| crystal | space group | case | functional | maximum long-time d-shell magnetic moment in the paramagnetic phase [Bohr magnetons] | max. instantaneous d moment [Bohr magnetons] | quasiparticle mass enhancement factor m*/mb |
|---|---|---|---|---|---|---|
| TiTa4Fe5 | P4/mmm | +1.2% biaxial strain in the (001) plane | PBEsol+DMFT | 0.906 | 1.858 | 2.026 |